{"formula": "HfSnS3Se", "sg": "Cm", "case": "+2% biaxial strain in the (001) plane, other dimensions held", "xc": "PBE+D3(BJ)", "energy relative to the unstrained cell [meV/atom]": 5.323, "mean in-plane stress, positive in tension [GPa]": 1.832}
{"formula": "monoclinic B8N7P", "sg": "No. 8", "case": "+0.8% [100] uniaxial strain", "xc": "GFN1-xTB (tight binding)", "energy relative to the unstrained cell [meV/atom]": 0.999, "uniaxial stress, positive in tension [GPa]": 5.978}
{"formula": "trigonal Nb2CN", "sg": "No. 164", "case": "biaxially strained by +2% in the (0001) plane, cell otherwise fixed", "xc": "PET-OMat-S (machine-learned potential)", "energy relative to the unstrained cell [meV/atom]": 18.19, "mean in-plane stress, positive in tension [GPa]": 12.37}
{"formula": "Cu2CN2", "sg": "I4/mmm", "case": "-2.25% biaxial strain in the (100) plane", "xc": "WC", "energy relative to the unstrained cell [meV/atom]": 7.120, "mean in-plane stress, positive in tension [GPa]": -3.979}
{"formula": "AgCuCr2O4", "sg": "C2/m", "case": "+2.25% shear strain between [100] and [010]", "xc": "SevenNet-l3i5+D3(BJ) (machine-learned potential)", "energy relative to the unstrained cell [meV/atom]": 0.346, "shear stress [GPa]": 0.422}
{"formula": "zinc-blende ZnS", "sg": "No. 216", "case": "under biaxial strain of -1% in the (001) plane", "xc": "Stillinger-Weber (force field)", "energy relative to the unstrained cell [meV/atom]": 1.160, "mean in-plane stress, positive in tension [GPa]": -0.984}
{"formula": "YInF6", "sg": "P4/mmm", "case": "+0.75% biaxial strain in the (110) plane", "xc": "PET-MAD-S 1.6 (machine-learned potential)", "energy relative to the unstrained cell [meV/atom]": 0.901, "mean in-plane stress, positive in tension [GPa]": 0.998}
{"formula": "trigonal cobalt nickel silicide (CoNi2Si6)", "sg": "No. 164", "case": "biaxially strained by +1% in the (0001) plane, cell otherwise fixed", "xc": "PET-OMat-S (machine-learned potential)", "energy relative to the unstrained cell [meV/atom]": 2.659, "mean in-plane stress, positive in tension [GPa]": 3.140}
{"formula": "BaCl2", "sg": "P-62m", "case": "-3% uniaxial strain along [0001], other dimensions held", "xc": "CHGNet 0.3.0 (machine-learned potential)", "energy relative to the unstrained cell [meV/atom]": 2.969, "uniaxial stress, positive in tension [GPa]": -1.040}
{"formula": "hexagonal Ag-Cu-Al compound AgCuAl2", "sg": "No. 187", "case": "under biaxial strain of +2% in the (10-10) plane", "xc": "SevenNet-0 (machine-learned potential)", "energy relative to the unstrained cell [meV/atom]": 3.460, "mean in-plane stress, positive in tension [GPa]": 1.746}
{"formula": "rhombohedral gallium sesquioxide", "sg": "No. 148", "case": "+2.4% [0001] uniaxial strain", "xc": "PBEsol", "energy relative to the unstrained cell [meV/atom]": 3.997, "uniaxial stress, positive in tension [GPa]": 5.310}
{"formula": "rhombohedral lithium hexafluoroarsenate(V)", "sg": "No. 148", "case": "under biaxial strain of +3% in the (10-10) plane", "xc": "CHGNet 0.3.0+D3(BJ) (machine-learned potential)", "energy relative to the unstrained cell [meV/atom]": 3.125, "mean in-plane stress, positive in tension [GPa]": 1.378}
{"formula": "corundum-type In2O3", "sg": "R-3c", "case": "-2% biaxial strain in the (0001) plane", "xc": "PET-OMat-S+D3(BJ) (machine-learned potential)", "energy relative to the unstrained cell [meV/atom]": 9.591, "mean in-plane stress, positive in tension [GPa]": -5.955}
{"formula": "hexagonal magnesium indium oxide (Mg2In2O5)", "sg": "No. 194", "case": "biaxially strained by +2% in the (11-20) plane, cell otherwise fixed", "xc": "PET-MAD-S 1.6 (machine-learned potential)", "energy relative to the unstrained cell [meV/atom]": 9.198, "mean in-plane stress, positive in tension [GPa]": 5.456}
{"formula": "trigonal Ta6CN2", "sg": "No. 149", "case": "under biaxial strain of +1.6% in the (10-10) plane", "xc": "PET-OMAD-S (machine-learned potential)", "energy relative to the unstrained cell [meV/atom]": 9.694, "mean in-plane stress, positive in tension [GPa]": 7.030}
{"formula": "DyCeFe2Si2", "sg": "P4mm", "case": "-0.5% biaxial strain in the (001) plane", "xc": "PET-OMat-S (machine-learned potential)", "energy relative to the unstrained cell [meV/atom]": 0.576, "mean in-plane stress, positive in tension [GPa]": -1.035}
{"formula": "C40 moly disilicide", "case": "+2.4% [1-100] uniaxial strain", "xc": "LDA", "energy relative to the unstrained cell [meV/atom]": 8.563, "uniaxial stress, positive in tension [GPa]": 8.519}
{"formula": "tetragonal ordered HgSe0.8Te0.2", "sg": "No. 119", "case": "+1% [100] uniaxial strain", "xc": "PBEsol", "energy relative to the unstrained cell [meV/atom]": 0.373, "uniaxial stress, positive in tension [GPa]": 0.409}
{"formula": "cubic zirconium(III) nitride", "case": "+1% [111] uniaxial strain", "xc": "PET-OMat-S (machine-learned potential)", "energy relative to the unstrained cell [meV/atom]": 0.988, "uniaxial stress, positive in tension [GPa]": 2.609}
{"formula": "GaAlSb2", "sg": "C2/m", "case": "+2% biaxial strain in the (001) plane, other dimensions held", "xc": "PET-OMAD-S (machine-learned potential)", "energy relative to the unstrained cell [meV/atom]": 6.666, "mean in-plane stress, positive in tension [GPa]": 2.264}
{"formula": "VFe2Al", "sg": "Fm-3m", "case": "-4.5% uniaxial strain along [001]", "xc": "LDA", "energy relative to the unstrained cell [meV/atom]": 31.66, "uniaxial stress, positive in tension [GPa]": -20.79}
{"formula": "monoclinic GeSiN2O", "sg": "No. 4", "case": "-1% [010] uniaxial strain", "xc": "PET-OMAD-S (machine-learned potential)", "energy relative to the unstrained cell [meV/atom]": 0.951, "uniaxial stress, positive in tension [GPa]": -2.434}
{"formula": "tetragonal strontium tin titanium oxide (Sr2SnTiO6)", "sg": "No. 87", "case": "under biaxial strain of -0.5% in the (100) plane", "xc": "PBEsol", "energy relative to the unstrained cell [meV/atom]": 0.762, "mean in-plane stress, positive in tension [GPa]": -1.703}
{"formula": "trigonal Hf-V compound Hf2V", "sg": "No. 164", "case": "biaxially strained by +2% in the (0001) plane, cell otherwise fixed", "xc": "SevenNet-0 (machine-learned potential)", "remark": "doubtful: it relaxed to a cell whose proportions differ from the given one's by over 8%", "energy relative to the unstrained cell [meV/atom]": 11.76, "mean in-plane stress, positive in tension [GPa]": 4.616}
{"formula": "ordered W0.5Mo0.5SSe", "case": "atomically thin sheet, uniaxial strain of +1.6% parallel to the shortest primitive vector", "xc": "PET-MAD-S 1.6+D3(BJ) (machine-learned potential)", "energy relative to the unstrained cell [meV/atom]": 2.984, "uniaxial stress, positive in tension [N/m]": 1.915}
{"formula": "TaNbCo4", "sg": "P-6m2", "case": "+0.8% biaxial strain in the (0001) plane", "xc": "PET-OMat-S (machine-learned potential)", "energy relative to the unstrained cell [meV/atom]": 2.063, "mean in-plane stress, positive in tension [GPa]": 3.197}
{"formula": "orthorhombic In2GaP2As", "sg": "No. 44", "case": "under biaxial strain of -0.75% in the (001) plane", "xc": "PET-MAD-S 1.6+D3(BJ) (machine-learned potential)", "energy relative to the unstrained cell [meV/atom]": 0.792, "mean in-plane stress, positive in tension [GPa]": -0.704}
{"formula": "tetragonal PbTiO3", "sg": "P4mm", "case": "+3.6% biaxial strain in the (100) plane", "xc": "PBE", "remark": "doubtful: it includes the strain energy of another functional's geometry", "energy relative to the unstrained cell [meV/atom]": -4.021}
{"formula": "antiperovskite La3InN", "sg": "Pm-3m", "case": "+2.4% biaxial strain in the (001) plane", "xc": "PET-MAD-S 1.6 (machine-learned potential)", "energy relative to the unstrained cell [meV/atom]": 10.94, "mean in-plane stress, positive in tension [GPa]": 2.673}
{"formula": "monoclinic ordered Hf0.5Ti0.5O2", "sg": "No. 13", "case": "under biaxial strain of -0.8% in the (001) plane", "xc": "PBE", "energy relative to the unstrained cell [meV/atom]": 1.497, "mean in-plane stress, positive in tension [GPa]": -2.661}
{"formula": "β-quartz silicon(IV) oxide", "case": "+1% [11-20] uniaxial strain", "xc": "PBEsol", "energy relative to the unstrained cell [meV/atom]": 0.499, "uniaxial stress, positive in tension [GPa]": 1.259}
{"formula": "gallium monosulfide", "case": "atomically thin sheet, biaxial in-plane strain ε = +3.6%", "xc": "PBE", "energy relative to the unstrained cell [meV/atom]": 19.89, "mean in-plane stress, positive in tension [N/m]": 2.982}